Simulation summary

Compound & Case & Theory & Remark & W 4f7/2 XPS peak position on a Fermi-referenced binding-energy scale calibrated with one measured line [eV] & Tungsten 4f7/2 core-electron binding energy shift (ΔCEBE) from the same level in the substrate [eV] & ΔBE_initial(W 4f7/2) vs. substrate peak [eV] & Final-state (screening) contribution to the W 4f7/2 binding energy shift from the substrate line [eV] \\
\hline
bare W(110) & surface W atom (bonded to 10 W, and to F of the adsorbate; level with the adsorbate-free surface's top heavy atom; one of 2 alike) beside reacted hexafluorobutadiene (split into 3 × F (on W) and C4F3 (on W)), coverage 0.88 per nm² & r2SCAN ΔSCF on r2SCAN+rVV10 geometries & its lab check passed, but had no case like this; other products may be lower & 31.34 & -0.05 & 0.12 & -0.17 \\